Simulation summary

Formula	Symmetry	System	Functional	Volume [Å³/atom]
CoFe₃N₄	P4̄3m, no. 215	under biaxial strain of +0.5% in the (001) plane	PET-OMat-S (machine-learned potential)	9